First-principles data

elpasolite Cl$_6$Cs$_2$KSc (Fm$\bar{3}$m, cubic) | DFT-LDA (remark: doubtful: it includes the strain energy of another functional's geometry) | formation energy per atom -2.28 eV/atom
silver aluminum fluoride Ag$_2$AlF$_5$ (Immm, orthorhombic) | r2SCAN+D3(BJ)-ATM | formation energy per atom -2.54 eV/atom